Calculated properties

Compound; Symmetry; System; Functional; Remark; Result
amorphous In-Ga-Zn oxide (In:Ga:Zn = 2:3:1); -; Ga atom (bonded to 5 O at 1.89 to 2.06 Å), defect-free, quenched sample 8; r2SCAN with semicore states; "such values missed their lab check; a learned potential made the glass; the sign means little, as η is near 1"; ⁷¹Ga quadrupolar coupling constant C_Q -7.8 MHz
α-quartz silicon(IV) oxide; P3₂21, #154; F-vacancy pair (F_{O}–V_{O}), net magnetization 0 μB (q = +1), 1 μB (q = 0); HISS; such values missed their lab check; "E(q = +1, R_eq of q = 0) − E(q = +1, R_eq of q = +1) 2.23 eV; E(q = 0, R_eq of q = +1) − E(q = 0, R_eq of q = 0) 2.53 eV"
ML BN/ML In₂Te₃ vdW heterostructure (In₂Te₃ in the polar α-In₂Se₃ phase); -; (√3×√3)R30° on (1×1) supercells, strain on the polar layer, polarization reversed from away from BN to toward BN; rev-vdW-DF2; "not checked against measurements; sensitive to the choice of valence shells"; energy difference per unit area (final minus initial) 0.36 meV/Å²
transition state for O penetration into the Al-terminated NiAl(100) surface; -; between the most favorable on-surface site and the most favorable site in the first 2.15 Å below the surface, 1.5 O atoms/nm²; rev-vdW-DF2; run without spin, though it may be magnetic; "height of O relative to the top atomic plane of the clean surface -1.28 Å; nearest-neighbor O–Ni distance 1.93 Å; nearest-neighbor O–Al distance 1.94 Å; Bader effective charge of O -1.70 e"
otherwise H-covered 3C-SiC(001)-2×1; -; "reaction C2H5* → H* + C2H4(g) (β-hydride elimination; the group's β H atom goes to the Si atom that bore the alkyl) at the two atoms of one dimer (Si-C2H5 and Si-H), 1.52 nm² cell"; r2SCAN+rVV10; other bonds change too; d_H-Si (new bond, final state) 1.70 Å
bixbyite diindium trioxide; Ia3̄, #206; Ga-N pair (Ga_{In}–N_{O}), charge +3, C1 symmetry, atom: the defect's N, with 1 O and 1 Ga as neighbours; DFT (r2SCAN); -; "single-atom spring constant k_max along the stiffest direction with all other atoms clamped 56.0 eV/Å²; second-largest eigenvalue of the single-atom Hessian (all other atoms frozen) 7.19 eV/Å²; self-force constant along the softest principal axis with the rest of the lattice frozen 2.30 eV/Å²"
H-transfer step from adsorbed Ir(CH₂CHCHCH₂) to the Ir(100) surface, Ir(CH₂CHCHCH₂)* → Ir(CH₂CHCHCH)* + H*; -; -; harmonic transition-state theory on r2SCAN+rVV10//rev-vdW-DF2; the same calculation in rev-vdW-DF2 missed its lab check on barriers; "log10 k_f(200 °C) in s⁻¹ 10.3; log10 k_f(300 °C) in s⁻¹ 10.8; log10 k_f(400 °C) in s⁻¹ 11.1; log10 of the reverse reaction rate per site in s⁻¹ at unit coverages and 300 °C 7.7"
Ni(CH₂CHCH₂)₂* → Ni(CH₂CHCH₂)(CH₂CHCH)* + H* over Ni-terminated δ-phase Ni₂Si(100) (setting b < a < c) carrying 22.9 Ni atoms nm⁻²; -; slab cell with a surface area of 1.05 nm²; optB88-vdW//rev-vdW-DF2; "the same calculation in rev-vdW-DF2 missed its lab check on clean surfaces' barriers; the program warned about an electronic state"; "transition-state energy relative to the gas-phase reactant -3.08 eV; coverage-induced shift of the transition-state energy from its clean-surface value, both relative to the gas phase -0.98 eV"
polar Pca2₁ ZrO₂ with cation-site fractions of 6.25% Y and 6.25% V; -; cell and ions relaxed to zero stress, single Zr₂₈Y₂V₂O₆₄ SQS cell, single-domain state, 1 along the long axis, 3 along P measured from the fluorite phase; DFT-LDA; not checked against measurements; "elastic stiffness C44 71 GPa; elastic stiffness C55 66 GPa; elastic stiffness C66 93 GPa"
GeO₂ glass; -; reaction Ge-O + HBr → Ge-Br + H-O of one molecule with one Ge-O bond, at the TS for cleavage of one typical Ge–O bond (length 1.75 Å, Ge–O–Ge angle 135°, Ge center bound to 4 O, departing O to 2 Ge); r2SCAN+rVV10; "a learned potential made the glass; other bonds change too; the highest of 2 saddles; the attacked bond doesn't fully break"; "Ge–O distance (attacked atom to leaving atom) 2.04 Å; distance between the attacked Ge and the Br of the molecule 2.55 Å; Br(molecule)–H(transferred) distance 2.77 Å; distance of the transferred hydrogen atom from the leaving oxygen atom 0.98 Å"
bond-breaking step HCHO* → HCO* + hydrogen adatom on ruthenium (0001) with a preadsorbed CH₂CHCH₂ density of 2.9 nm⁻²; -; slab cell with a surface area of 1.02 nm²; harmonic transition-state theory on optB88-vdW//rev-vdW-DF2; "the same calculation in rev-vdW-DF2 missed its lab check on clean surfaces' barriers; an adsorbed state may be short-lived"; log10 of the reverse reaction rate per site in s⁻¹ at unit coverages and 300 °C 8.3
gaseous SnCl3(NSi2H6); -; name: trichloro(disilylamido)tin; binary-encounter-Bethe (BEB) theory on G0W0 levels//ωB97X-D3(BJ); not checked against measurements; E(σ_max) for electron-impact ionization 66 eV